Compound; Space group; Functional; Result
Ba3Ge2Si; Pnma; r2SCAN meta-GGA; "field gradient Vzz (Si) -3.91 ×10²¹ V/m²; field gradient's asymmetry (Si) 0.58"
Ag2K3NaSb2; Pm; r²SCAN+rVV10; "field gradient Vzz (Na) 0.43 ×10²¹ V/m²; field gradient's asymmetry (Na) 0.45; quadrupole coupling size (Na) 1.09 MHz; highest NQR line (Na) 0.561 MHz; field gradient Vzz (Ag) -18.5 ×10²¹ V/m²; field gradient's asymmetry (Ag) 0.25"
CaCoLa; P-3m1; r2SCAN meta-GGA; "field gradient Vzz (Co) 4.98 ×10²¹ V/m²; field gradient's asymmetry (Co) 0.00; quadrupole coupling size (Co) 50.6 MHz; highest NQR line (Co) 10.8 MHz"
KTeOF3; P42/n; r2SCAN meta-GGA; "field gradient Vzz (Te) -58.3 ×10²¹ V/m²; field gradient's asymmetry (Te) 0.25; field gradient Vzz (O) 11.3 ×10²¹ V/m²; field gradient's asymmetry (O) 0.60; quadrupole coupling size (O) 6.98 MHz; highest NQR line (O) 1.97 MHz"
AgGa5Se8; C2; r2SCAN meta-GGA; "field gradient Vzz (Ag) 1.57 ×10²¹ V/m²; field gradient's asymmetry (Ag) 0.90"
Hf15O32Si; P1; r2SCAN meta-GGA; "field gradient Vzz (Si) 2.18 ×10²¹ V/m²; field gradient's asymmetry (Si) 0.61"
HfO7Si2Sr; C2; r2SCAN meta-GGA; "field gradient Vzz (Sr) 12.9 ×10²¹ V/m²; field gradient's asymmetry (Sr) 0.61; quadrupole coupling size (Sr) 94.8 MHz; highest NQR line (Sr) 15.3 MHz; field gradient Vzz (Hf) -15.0 ×10²¹ V/m²; field gradient's asymmetry (Hf) 0.39"
Bi2NiOsO8; P-1; r²SCAN+U; "field gradient Vzz (Bi) -40.1 ×10²¹ V/m²; field gradient's asymmetry (Bi) 0.54; quadrupole coupling size (Bi) 409 MHz; highest NQR line (Bi) 66.6 MHz; field gradient Vzz (Ni) -8.70 ×10²¹ V/m²; field gradient's asymmetry (Ni) 0.27"